DFT results

| Formula | Space group | Functional | Remark | Mixing enthalpy with respect to P4/nmm Nb2Pt and P4/nmm Ta2Pt [meV/atom] |
|---|---|---|---|---|
| Ta7NbPt4 | I4mm | RPA@r2SCAN | - | 2.026 |
| TaNb7Pt4 | I4mm | optB88-vdW | doubtful: it includes the strain energy of another functional's geometry | 5.299 |